{"compound": "Pd8Mn", "space_group": "I4/mmm", "method": "HSE", "computed bandgap energy [eV]": 0.00}
{"compound": "Ba3CaTe4", "space_group": "P4/mmm", "method": "HSEsol", "computed bandgap energy [eV]": 2.14}
{"compound": "Sn3SeTe2", "space_group": "C2/c", "system": "-2.4% biaxial strain in (001), no Poisson relaxation", "method": "HSE", "computed bandgap energy [eV]": 0.00}
{"compound": "HfS2Br2", "space_group": "C2/m", "system": "+4.5% biaxial strain in the (001) plane", "method": "PBE0", "computed bandgap energy [eV]": 3.22}
{"compound": "SrMgSi", "space_group": "Pnma", "system": "uniaxial strain ε = +1% along [100]", "method": "revM11", "computed bandgap energy [eV]": 4.33}
{"compound": "Al8P5As3", "space_group": "Pm", "method": "WC", "computed bandgap energy [eV]": 1.30}
{"compound": "Tl2SnCl6", "space_group": "Fm-3m", "method": "WC", "computed bandgap energy [eV]": 2.27}
{"compound": "La2NiSb", "space_group": "Pnma", "system": "uniaxial [001] strain of +2%, laterally clamped", "method": "HSE", "computed bandgap energy [eV]": 0.00}